Computed values

Compound, Case, Method, Remark, "q(EF = E_VBM), In0.5Ga0.5As [e]", Stable defect charge state at EF = EC of In0.5Ga0.5As [e]
an As vacancy near the interface of Al2O3 on cation-terminated In0.5Ga0.5As(001), "4.9 Å into the In0.5Ga0.5As from interface 1, the upper cation-terminated (001) face of In0.5Ga0.5As against Al2O3", TASK, one site in one model; shallow levels aren't counted; includes a wider rearrangement of the stack, 1, -1